Simulation summary

r2SCAN meta-GGA run on MnFeAl (Pnma) finished: mean Bader charge (Mn) = 0.00 e, mean Bader charge (Fe) = -1.23 e, mean Bader charge (Al) = 1.22 e
r2SCAN meta-GGA run on lithium sodium carbonate (P-6) finished: density = 2.31 g/cm³